Simulation summary

* Li5TlO4 (P2/m): DFT-LDA (remark: doubtful: it includes the strain energy of another functional's geometry) heat of formation -1.8 eV/atom
* K$_3$HF$_2$ (Immm, No. 71): GGA-PBEsol heat of formation -1.9 eV/atom
* Cd$_2$Zn$_3$Se$_3$TeS (Cm, No. 8): rev-vdW-DF2 (remark: doubtful: it includes the strain energy of another functional's geometry) heat of formation -0.6 eV/atom
* Ti$_3$GaC (Cmcm, No. 63): r2SCAN+SOC heat of formation -0.8 eV/atom
* RbNa$_2$LaI$_6$ (R3, No. 146): r2SCAN+D3(BJ) (remark: doubtful: it includes the strain energy of another functional's geometry) heat of formation -1.8 eV/atom
* ScPdCu2Ni2 (Imm2): GGA-PBEsol heat of formation -0.4 eV/atom
* Hf$_2$NbAg (P4/mmm, No. 123): DFT-LDA heat of formation -0.1 eV/atom
* Ag$_2$CuIn (P4/mmm, No. 123): DFT-LDA heat of formation 0.0 eV/atom
* Cs$_2$RbKCl$_4$ (P2/m, No. 10): r²SCAN heat of formation -2.2 eV/atom
* CaPdAu6 (I4/mmm): r²SCAN heat of formation -0.3 eV/atom
* Sc$_4$InAlN$_6$ (C2/m, No. 12): GGA-PBEsol heat of formation -1.5 eV/atom
* MoVS$_3$Se (P3m1, No. 156): r2SCAN+D3(BJ) heat of formation -1.0 eV/atom
* RbBiIn$_2$I$_6$ (R3, No. 146): r²SCAN heat of formation -0.9 eV/atom
* NaPVO$_4$ (I$\bar{4}$, No. 82): r²SCAN heat of formation -2.2 eV/atom
* Rb$_2$MgI$_4$ (I4/mmm, No. 139): r2SCAN+D3(BJ)-ATM heat of formation -1.7 eV/atom
* Nb$_4$TeSe (Imma, No. 74): r2SCAN+D3(BJ)-ATM heat of formation -0.5 eV/atom
* Hf$_2$NbC$_2$ (R$\bar{3}$m, No. 166): PET-OMAD-S (machine-learned potential) heat of formation -0.8 eV/atom
* YAu$_2$Ge$_2$ (I4/mmm, No. 139): OFR2 heat of formation -0.5 eV/atom
* Ba$_4$Pb$_2$BiAsSb$_2$ (Pm, No. 6): r2SCAN+rVV10+SOC (remark: doubtful: it includes the strain energy of another functional's geometry) heat of formation -0.9 eV/atom
* HgGaAlS$_3$Se (P1, No. 1): r2SCAN+D3(BJ) (remark: doubtful: it includes the strain energy of another functional's geometry) heat of formation -0.9 eV/atom
* TaNb$_5$AsP$_5$ (Imm2, No. 44): GGA-PBEsol heat of formation -1.0 eV/atom
* HgAl$_4$As$_4$Se (R3m, No. 160): HSE heat of formation -0.6 eV/atom
* Ga$_2$SbBi (I$\bar{4}$2d, No. 122): DFT-LDA heat of formation -0.1 eV/atom
* LiSiNO (R3m, No. 160): DFT-LDA (remark: doubtful: it includes the strain energy of another functional's geometry) heat of formation -2.1 eV/atom
* BaCaZn$_2$Sn$_2$ (P$\bar{3}$m1, No. 164): PET-OMat-S (machine-learned potential) heat of formation -0.5 eV/atom
* Hf$_2$AlSiGe (Imm2, No. 44): PET-OMat-S (machine-learned potential) heat of formation -0.6 eV/atom
* CaMg$_2$Se$_2$S (Imm2, No. 44): DFT-LDA (remark: doubtful: it includes the strain energy of another functional's geometry) heat of formation -1.6 eV/atom
* BaPbMo2O6 (Fm-3m): DFT-LDA heat of formation -2.4 eV/atom
* FrLaO$_2$ (P6$_3$/mmc, No. 194): HSE heat of formation -2.5 eV/atom
* Hf6ZrTiRh4 (I4mm): LAK (remark: doubtful: it includes the strain energy of another functional's geometry) heat of formation -0.6 eV/atom
* Si$_2$SeS$_2$ (Cc, No. 9): MACE-MPA-0 (machine-learned potential) heat of formation -0.3 eV/atom
* CuSc$_4$C$_2$S (P$\bar{6}$m2, No. 187): optPBE-vdW (remark: doubtful: it includes the strain energy of another functional's geometry) heat of formation -0.9 eV/atom